DFT results

## interstitial O atom close to the interface between SiO2 and 4H-SiC(11-20), 1.4 Å into the 4H-SiC from interface 1, bonded to 2 Si at charge +2, bonded to 3 Si at charge -2
DFT-HSE06 results
remark: one site in one model; one charge is only metastable; includes a wider rearrangement of the stack; the defect moves or rebonds away from this site; this method missed its lab check; includes rebonding
vertical level above valence band of 4H-SiC (charge -1 to 0): 1.84 eV
relaxation energy after the vertical transition (charge -1 to 0): 1.90 eV
mass-weighted displacement ΔQ between the charge states (0/-1): 5.4 amu^½ Å